At the DFT-r2SCAN level, Ti2Mn (I4/mmm) shows a zz component of the Ti electric-field-gradient tensor in its principal axis system of -0.05 ×10²¹ V/m², a η of the EFG at Ti of 0.00, a magnitude of CQ(Ti) of 0.287 MHz, a highest ν_NQR(Ti) of 0.061 MHz, a zz component of the Mn electric-field-gradient tensor in its principal axis system of 0.60 ×10²¹ V/m² and a η of the EFG at Mn of 0.00.
At the DFT-r2SCAN level, G-phase Sc₆Co₁₆Si₇ shows a zz component of the Sc electric-field-gradient tensor in its principal axis system of 2.36 ×10²¹ V/m², a η of the EFG at Sc of 0.00, a magnitude of CQ(Sc) of 12.6 MHz and a highest ν_NQR(Sc) of 2.69 MHz.
At the DFT-r2SCAN level, MnAu₄Al (#12) shows a zz component of the Mn electric-field-gradient tensor in its principal axis system of 0.92 ×10²¹ V/m², a η of the EFG at Mn of 0.16, a magnitude of CQ(Mn) of 7.31 MHz, a highest ν_NQR(Mn) of 2.18 MHz, a zz component of the Al electric-field-gradient tensor in its principal axis system of -0.61 ×10²¹ V/m² and a η of the EFG at Al of 0.26.
According to r²SCAN+rVV10, Ba₂IrN (#123) has a zz component of the Ba electric-field-gradient tensor in its principal axis system of -26.6 ×10²¹ V/m², a η of the EFG at Ba of 0.25, a magnitude of CQ(Ba) of 152 MHz, a highest ν_NQR(Ba) of 76.8 MHz, a zz component of the N electric-field-gradient tensor in its principal axis system of -3.97 ×10²¹ V/m² and a η of the EFG at N of 0.00.
At the DFT-r2SCAN level, La₂Pd₃PtGe₄ (#115) shows a zz component of the La electric-field-gradient tensor in its principal axis system of 1.91 ×10²¹ V/m², a η of the EFG at La of 0.76, a magnitude of CQ(La) of 9.51 MHz and a highest ν_NQR(La) of 1.91 MHz.
According to DFT-r2SCAN, LaCo₂GaN (#63) has a zz component of the N electric-field-gradient tensor in its principal axis system of 0.67 ×10²¹ V/m², a η of the EFG at N of 0.78, a magnitude of CQ(N) of 0.331 MHz and a highest ν_NQR(N) of 0.313 MHz.
According to DFT-r2SCAN, SrCoNi (#74) has a zz component of the Sr electric-field-gradient tensor in its principal axis system of -1.95 ×10²¹ V/m², a η of the EFG at Sr of 0.54, a magnitude of CQ(Sr) of 14.4 MHz, a highest ν_NQR(Sr) of 2.33 MHz, a zz component of the Ni electric-field-gradient tensor in its principal axis system of 2.77 ×10²¹ V/m² and a η of the EFG at Ni of 0.46.
According to r²SCAN+rVV10, hexagonal gallium monotelluride has a zz component of the Ga electric-field-gradient tensor in its principal axis system of -7.87 ×10²¹ V/m², a η of the EFG at Ga of 0.00, a magnitude of CQ(Ga) of 32.6 MHz, a highest ν_NQR(Ga) of 16.3 MHz, a zz component of the Te electric-field-gradient tensor in its principal axis system of -16.8 ×10²¹ V/m² and a η of the EFG at Te of 0.00.
At the DFT-r2SCAN level, WPt₂Ge₃ (#26) shows a zz component of the W electric-field-gradient tensor in its principal axis system of -10.2 ×10²¹ V/m² and a η of the EFG at W of 0.65.
At the r²SCAN+U level, Co₃OF₅ (#38) shows a zz component of the O electric-field-gradient tensor in its principal axis system of -3.95 ×10²¹ V/m², a η of the EFG at O of 0.45, a magnitude of CQ(O) of 2.44 MHz and a highest ν_NQR(O) of 0.707 MHz.
According to r²SCAN+rVV10, Ac3AlS6 (Cmc21) has a zz component of the Al electric-field-gradient tensor in its principal axis system of -0.56 ×10²¹ V/m², a η of the EFG at Al of 0.86, a magnitude of CQ(Al) of 1.99 MHz and a highest ν_NQR(Al) of 0.538 MHz.
At the DFT-r2SCAN level, V₇Cr (#139) shows a zz component of the Cr electric-field-gradient tensor in its principal axis system of 0.00 ×10²¹ V/m².
According to r²SCAN+rVV10, K₃YSb₂Se₆ (#12) has a zz component of the Y electric-field-gradient tensor in its principal axis system of 1.92 ×10²¹ V/m², a η of the EFG at Y of 0.04, a zz component of the Sb electric-field-gradient tensor in its principal axis system of -1.07 ×10²¹ V/m², a η of the EFG at Sb of 0.02, a magnitude of CQ(Sb) of 14.0 MHz and a highest ν_NQR(Sb) of 4.20 MHz.
According to DFT-r2SCAN, Y₄Al₂O (#139) has a zz component of the Al electric-field-gradient tensor in its principal axis system of -0.61 ×10²¹ V/m², a η of the EFG at Al of 0.00, a magnitude of CQ(Al) of 2.17 MHz, a highest ν_NQR(Al) of 0.650 MHz, a zz component of the O electric-field-gradient tensor in its principal axis system of 4.47 ×10²¹ V/m² and a η of the EFG at O of 0.00.
According to r²SCAN+U, purple bronze TlMo₆O₁₇ has a zz component of the Tl electric-field-gradient tensor in its principal axis system of -8.82 ×10²¹ V/m² and a η of the EFG at Tl of 0.01.
According to DFT-r2SCAN, Sc₂PtAl (#123) has a zz component of the Sc electric-field-gradient tensor in its principal axis system of 0.70 ×10²¹ V/m², a η of the EFG at Sc of 0.00, a magnitude of CQ(Sc) of 3.72 MHz, a highest ν_NQR(Sc) of 0.797 MHz, a zz component of the Al electric-field-gradient tensor in its principal axis system of 0.48 ×10²¹ V/m² and a η of the EFG at Al of 0.00.